Calculated properties

1. CH4N2O (space group Pnma, no. 62): r2SCAN+D3(BJ) (remark: doubtful) electron effective mass 0.95 m_e
2. SrTiV2O8 (space group P-3m1): GGA-PBEsol electron effective mass 1.03 m_e
3. Ba3Nb2NiO9 (space group P-3m1, no. 164), uniaxial strain ∥ [11-20]: -1.5%: r²SCAN (remark: doubtful) electron effective mass 1.23 m_e
4. MgPb2S6Zn3 (space group Pm, no. 6): vdW-DF-C09 (remark: doubtful) electron effective mass 0.60 m_e
5. ordered Hg0.5Zn0.5O (space group R-3m, no. 166), under biaxial strain of -1.6% in the (10-10) plane: SCAN (remark: doubtful: a label or description may not fit the structure that was computed) electron effective mass 0.39 m_e
6. ClIPb (space group Pnma, no. 62): rev-vdW-DF2 electron effective mass 0.37 m_e
7. C16F8I2 (space group P21/c), at 2 GPa: HSE06+D3(BJ) (remark: doubtful) electron effective mass 2.25 m_e
8. BCl4Na (space group Cmcm, no. 63): r²SCAN electron effective mass 0.47 m_e
9. Zn2Mg2SSe3 (space group P3m1): r²SCAN electron effective mass 0.17 m_e
10. In2Mg3N8P2Zn (space group P1, no. 1), at the lattice parameters of Mg3ZnGa2P2N8: r²SCAN electron effective mass 0.33 m_e
11. H4Si (space group I-43m, no. 217), under biaxial strain of -0.8% in the (111) plane: r2SCAN+D3(BJ) (remark: doubtful) electron effective mass 0.87 m_e
12. C3H5N9 (space group P-1, no. 2): rVV10 electron effective mass 2.43 m_e